At the r2SCAN+rVV10 level, a neutral As vacancy (V_As) (site 3 of 4) in GaAl₅As₄Sb₂ (P3m1, trigonal) (48-atom cell, μ_i = μ_i(pure element)) shows a formation energy of 4.39 eV.
At the r2SCAN level, MgNi6AsP3 (Amm2) shows a theoretical density of 6.770 g/cm^3, a mean nearest-neighbour (NN) spacing of 2.290 Å, a unit cell dimension a of 3.447 Å, a b-axis lattice constant of 6.732 Å, a lattice parameter c of 11.50 Å and an average distance between As and its 6 nearest neighbours of 2.399 Å.
At the PBEsol level, a neutral H interstitial in CdZn7SeTe7 (Pm) (32-atom cell, from the pure elements) (remark: doubtful) shows a formation energy of 1.85 eV.
According to optPBE-vdW, a Si-on-P substitution (Si_P) in ordered In₀.₅Ga₀.₅P₀.₅Sb₀.₅ (P3m1, trigonal) (site fraction 1/9) has a ΔE_sub of 1.19 eV.
According to PET-MAD-S 1.6 (machine-learned potential), Zn substituting for In (site 1 of 3) in AuInBi (P3m1) (1 in 12) has a ΔE_sub of 0.19 eV.
According to HSE06, a neutral S vacancy (V_S) in PtS₂ (Fd3̄m, cubic) (24-atom supercell, S-rich conditions) has a formation energy of 2.08 eV.
At the r2SCAN level, AuCu₄Sn (F4̄3m, cubic) shows a near-Fermi-level density of states (DOS, window half-width ≈ 0.4 eV) of 0.360 states/eV per atom.
At the optB86b-vdW level, NbZnGa (P4/nmm, tetragonal) (remark: doubtful: it includes the strain energy of another functional's geometry) shows a heat of formation of -0.21 eV atom⁻¹.